{"compound": "4H-SiC", "system": "Si vacancy, 4H, Si(k) site, q = +2, defect concentration 1×10²⁰ cm⁻³, free-carrier scattering neglected", "method": "PBEsol (partly with r2SCAN force constants) + T-matrix and Boltzmann transport", "remark": "the same calculation in r2SCAN missed its lab check on dopants that give free carriers; the defect's scattering is probably a little low; the change in the bonds probably reaches beyond the atoms calculated; rough, as its electronic state depends on the k-points; a lower structure may have been missed; this charge state may not be the stable one; sensitive to a small gap between the defect's levels", "mean defect-induced phonon scattering rate at 2 THz [ns⁻¹]": 2.1, "mean defect-induced phonon scattering rate at 3 THz [ns⁻¹]": 11, "mean defect-induced phonon scattering rate at 4 THz [ns⁻¹]": 37, "mean defect-induced phonon scattering rate at 6 THz [ns⁻¹]": 200, "mean defect-induced phonon scattering rate at 8 THz [ns⁻¹]": 250, "mean defect-induced phonon scattering rate at 12 THz [ns⁻¹]": 150}